Calculated properties

Q: What does PBEsol (partly with r²SCAN force constants) + T-matrix and Boltzmann transport give for a substitutional Ge impurity at the Si site in 3C-SiC (space group F$\bar{4}$3m, No. 216) (1 × 10²⁰ neutral defects per cubic centimeter) (remark: the same calculation in r2SCAN missed its lab check)?
A: The mean inverse phonon lifetime at 2 THz from defect-induced force-constant changes alone is 0.0019 ns⁻¹, the mean inverse phonon lifetime at 3 THz from defect-induced force-constant changes alone is 0.014 ns⁻¹, the mean inverse phonon lifetime at 4 THz from defect-induced force-constant changes alone is 0.068 ns⁻¹, the mean inverse phonon lifetime at 6 THz from defect-induced force-constant changes alone is 0.81 ns⁻¹, the mean inverse phonon lifetime at 8 THz from defect-induced force-constant changes alone is 6.6 ns⁻¹ and the mean inverse phonon lifetime at 12 THz from defect-induced force-constant changes alone is 3.6 ns⁻¹.

Task: estimate the transition-state theory on optB88-vdW//r²SCAN+rVV10 result for the reaction Hf(NMe2)4 → Hf(NMe2)3* + NMe2* (Hf(NMe2)4 = tetrakis(dimethylamido)hafnium) at a full inhibitor layer of thiophene (bound by thiophene → C4H4S*; 2.7 per nm²) on clean tungsten (110) surface (1.48 nm² supercell, gas pressure 10 Pa) (remark: not checked against measurements; other bonds change too; the product can fall back, so it assumes a further step that takes 1 s; with estimated vibrations).
Answer: lg(r$_{net}$ / s⁻¹) per site, competing pathways excluded, T = 150 °C -13.1, lg(r$_{net}$ / s⁻¹) per site, competing pathways excluded, T = 250 °C -11.9 and lg(r$_{net}$ / s⁻¹) per site, competing pathways excluded, T = 350 °C -11.5